Calculations on HfZrO4 (P-4m2) (+3.6% uniaxial strain along [001]) with GW (G₀W₀@PBE) yield a calculated band-gap energy of 6.0 eV. Calculations on orthorhombic Al$_3$InP$_2$As$_2$ (Fmm2) with PBEsol+SOC yield a calculated band-gap energy of 1.2 eV. With GW (G₀W₀@PBE), we obtain for orthorhombic ruthenium diselenide (Pnnm) a calculated band-gap energy of 0.6 eV. Measurements on RuSe2 (Pa-3) find a band gap of 0.9 eV. Calculations on tetragonal MgCuPI (P4/mmm) with PBEsol+SOC yield a calculated band-gap energy of 0.0 eV. Calculations on Al2InGaSe6 (P-3m1) with PBE yield a calculated band-gap energy of 0.0 eV. Calculations on tetragonal YBiSbO$_4$Br (I4/mmm) with LDA yield a calculated band-gap energy of 0.8 eV. Calculations on trigonal In$_3$GaTeSe$_3$ (P3m1) (-3.6% uniaxial deformation along [1$\bar{1}$00]) with PBEsol+D3 yield a calculated band-gap energy of 0.0 eV. Calculations on MoGeSi (P21/m) (+2% uniaxial strain along [100]) with PBE yield a calculated band-gap energy of 0.0 eV. Calculations on trigonal Ge$_5$Si$_7$ (P3m1) (+1% uniaxial deformation along [1$\bar{1}$00]) with r2SCAN yield a calculated band-gap energy of 0.3 eV. With LAK, we obtain for ScPb2PS6 (Fm-3m) (at 8 GPa) a calculated band-gap energy of 0.0 eV. With PBEsol+D3, we obtain for orthorhombic HgZn$_3$S$_2$Se$_2$ (Amm2) ((010) plane strained biaxially by -1%) a calculated band-gap energy of 0.7 eV. With GW (G₀W₀@PBE), we obtain for cubic Al$_4$Sb$_3$P (P$\bar{4}$3m) (+1% uniaxial deformation along [111]) a calculated band-gap energy of 1.4 eV. Calculations on rhombohedral W$_2$Mo$_3$ (R$\bar{3}$m) (5 GPa) with rSCAN yield a calculated band-gap energy of 0.0 eV. Calculations on a sheet of MoTeSe with rev-vdW-DF2 yield a calculated band-gap energy of 1.2 eV. Calculations on CdZnO2 (Cm) (+1.5% biaxial strain in the (001) plane) with r2SCAN0 yield a calculated band-gap energy of 2.4 eV. Calculations on orthorhombic PdFe$_2$Pt$_4$Ni$_5$ (Pmm2) with r2SCAN yield a calculated band-gap energy of 0.0 eV.